## Ti3Ni3Si2Ge in P-6
r²SCAN results
mass per unit volume: 6.266 g/cm3
mean nearest-neighbour (NN) spacing: 2.419 Å
a-axis lattice constant: 6.121 Å
cell length c: 3.663 Å
mean distance between the nickel site and the 4 closest atoms: 2.363 Å

## Rh4Ni3 in Cm
PBEsol+DMFT results
maximum long-time d-shell magnetic moment in the paramagnetic phase: 0.259 Bohr magnetons
instantaneous d-shell moment (maximum over sites): 1.292 Bohr magnetons
mass enhancement factor: 1.589

## Fe2Al3 in P-3m1
MACE-MPA-0 (machine-learned potential) results
remark: not the ground state
heat of formation: -0.24 eV per atom

## Fe5Ir in P4/mmm
LDA results
magnetic moment per atom: 1.82 μ_B/atom

## Fe2PtAgNi4 in P4/mmm
LDA results
bulk elastic modulus: 231 GPa

## Ti8MnWCo2 in C2/m, +3% shear strain between [100] and [010]
r²SCAN results
mean nearest-neighbour (NN) spacing: 2.570 Å
shortest Mn–neighbor distance in the first coordination shell: 2.542 Å
maximum first-shell bond length around manganese: 2.586 Å

## L12 FePd3 in Pm-3m, spins ferromagnetic
PBEsol results
magnetic moment per atom: 1.07 μ_B/atom
lab value: FePd3 (Cu3Au type, Pm-3m): saturation moment per atom 1 μB (approximate value)

## TiSTe in P2/m
LDA results
heat of formation: -1.16 eV per atom

## NpH2 in Fm-3m, +1.6% biaxial strain in the (001) plane
rVV10 results
remark: not the ground state
magnetic moment per atom: 1.31 μ_B/atom

## CoCuSb3 in P63mc
vdW-DF-C09 results
heat of formation: 0.15 eV per atom

## ScAl6BN8 in P3m1
r²SCAN results
hole effective mass (harmonic mean over directions): 0.918 m₀

## WMo2TaSe8 in P3m1
r2SCAN+D3(BJ) results
D(E) averaged from about 0.4 eV below to about 0.4 eV above EF: 0.200 states/eV per atom
shear modulus (VRH average): 34.11 GPa
E_Hill: 83.88 GPa
elastic stiffness coefficient c11: 183.7 GPa
elastic stiffness coefficient c12: 49.00 GPa
elastic stiffness coefficient c13: 10.48 GPa